GaP in F-43m, recoiling P atom, bonded to 4 Ga, 144-atom cell at 0 K, kicked about 3° off [111], 68° from pointing at a bonded neighbour, on a line that passes 2.0 Å from the Ga atom 4.0 Å ahead, one trajectory after a recoil of 11.9 eV
functional: PBEsol on r²SCAN geometries
remark: not checked against measurements
excess energy of the relaxed damaged cell over the undamaged cell: 3.21 eV

O_i near the SiO2/Al0.25Ga0.75N interface, both polar faces of Al0.25Ga0.75N, 5.1 Å into the Al0.25Ga0.75N from interface 2, the N face, (000-1), of Al0.25Ga0.75N against SiO2, bonded to 2 Al + 2 Ga at charge +2, bonded to 3 Al at charge -2
functional: HSE06 hybrid DFT
remark: one site in one model
spin-only total magnetic moment of the supercell, charge state -2: 0.00 Bohr magnetons
nearest-neighbor distance of the O atom, to Al, charge state -2: 1.765 Å
partial charge of the oxygen atom from intrinsic atomic orbitals, charge state -2: -0.98 e

entrance complex for the NbF4 + GeH3F abstraction channel of the gas-phase NbF5 + GeH3 reaction, S = 1/2
functional: ωB97M-V//ωB97X-D3(BJ)
remark: not checked against measurements
enthalpy relative to the separated reactants at 298 K: -12.0 kJ/mol

α-cristobalite SiO2(101) surface with 4.9 single silanol groups/nm², reaction Y-O-H* + SiMe3(NMe2) → Y-O-SiMe3* + HNMe2 (next cycle's ligand exchange; following O-H* + YCp3 → O-Y(C5H5)2* + CpH and then O-Y(C5H5)2* + H2O → O-Y(C5H5)(OH)* + CpH and then O-Y(C5H5)(OH)* + H2O → O-Y(OH)2* + CpH; the grafted Y is bonded to three O and one OH of the surface), cell area 1.63 nm²
functional: r²SCAN+rVV10
remark: a surface group had already gained or lost an atom, unlike in the equation; the reference surface relaxed to a lower form; the starting fragment isn't quite the equation's
shift in the cell's dipole toward the vacuum after the step and purge of any gaseous product, referenced to the pre-step surface: 0.08 e Å

a free-standing (101) film of 8 cation layers cut from polar orthorhombic (Pca21) Hf0.5Zr0.5O2, polar axis c, Hf and Zr in alternate planes, with 1 HCl taken up on each face per 37 Å² cell
functional: r²SCAN on r²SCAN+rVV10 geometries
remark: not checked against measurements; includes the effect of the field from its faces' net charge; the bare film is only metastable; it may have no barrier to the lower form; only metastable
mean HCl uptake energy per molecule, relative to the adsorbate-free film (negative if downhill): -2.690 eV

PtCl2(CO)2 adsorbed on Si-terminated PtSi(011) (axes b < a < c) precovered with 3.8 N(CH3)2 per nm², supercell area of 1.58 nm²
functional: rev-vdW-DF2
remark: an adsorbed state may be short-lived; it may split as it lands
net adsorbate charge (Bader partitioning of the electron density): -1.40 e
work-function difference between the surface with and without the adsorbate: 0.98 eV
highest adsorbate normal-mode frequency (harmonic approximation): 2046 cm-1

rutile SnO2 in P42/mnm, Co on Sn's site, neutral, 1 unpaired electron, 1e20 defects/cm³
functional: PBEsol (partly with r²SCAN force constants) + T-matrix and Boltzmann transport
remark: the same calculation in r2SCAN missed its lab check; leaves out scattering by the defect's spin or reorientation; sensitive to a small gap between the defect's levels
300 K lattice thermal conductivity k_⊥c: 28.0 W m⁻¹ K⁻¹
lattice contribution to the thermal conductivity in the c direction at 300 K: 39.1 W m⁻¹ K⁻¹

tetragonal SrTiO3 in I4/mcm, no. 140, Mn-on-Ti substitution (Mn_Ti), charge -1, spin 2, about C1 symmetry, nucleus: O with 1 Ti at 1.93 Å, 1 Mn at 1.94 Å and 4 Sr at 2.71 to 2.79 Å, 1.94 Å from the atom with the most spin
functional: DD-PBE0 on HSE06 geometries
remark: some of the distortion may be the host's own
¹⁷O isotropic hyperfine coupling constant: -0.03 MHz
¹⁷O dipolar hyperfine coupling T (A∥ = a_iso + 2T): 1.34 MHz
eQV_zz/h at the ¹⁷O nucleus: -3.00 MHz
net spin within the atom's Voronoi cell: 0.021 electrons

SiH3Cl adsorbed on Si-terminated IrSi(011) (axes b < a < c) precovered with 7.6 Si per nm², 1.57 nm² cell
functional: rev-vdW-DF2
remark: this method missed its lab check on clean surfaces; an adsorbed state may be short-lived
coverage-induced change in adsorption energy from the clean surface (positive if weaker): -0.01 eV

bare C54-TiSi2(001), C atom (in C6H18N3Ti; bonded to 3 H and N; 5.1 Å above the adsorbate-free surface's top heavy atom; one of 5 alike) of reacted TiCp(NMe2)3 (split into C6H18N3Ti (on Si and Ti) and C5H5 (on Ti)), coverage 0.64 per nm²
functional: r²SCAN+rVV10
remark: the thin slab distorts; the surface is metastable, as it has a lower form; other products may be lower
smallest bonded C–H distance: 1.08 Å
longest C–H bond: 1.10 Å
C–N bond length: 1.45 Å

gas-phase ligand-exchange reaction TiH2Br2 + BH3 → TiH3Br + BH2Br
functional: collision-limit rate theory on ωB97M-V//ωB97X-D3(BJ)
remark: not checked against measurements; no saddle was found, and the real rate may be far lower; the pair may be trapped as a complex
log10 rate constant (upper bound, cm3 molecule-1 s-1, 100 °C, high-P limit): -24.7
log10 rate constant (upper bound, cm3 molecule-1 s-1, 200 °C, high-P limit): -21.2
log10 rate constant (upper bound, cm3 molecule-1 s-1, 300 °C, high-P limit): -19.0
log10 rate constant (upper bound, cm3 molecule-1 s-1, 400 °C, high-P limit): -17.4

first intermediate in the aqueous cleavage of the Si-O bond of Si(OH)F2-OSi(OH)3 (a cluster model of SiO2) by F⁻ with NH4⁺, 3 further explicit waters, etchant at 1 mol/L, its parts already together, associative path; at this point: adduct
functional: B3LYP-D4/C-PCM
Si–O distance to the leaving group: 1.649 Å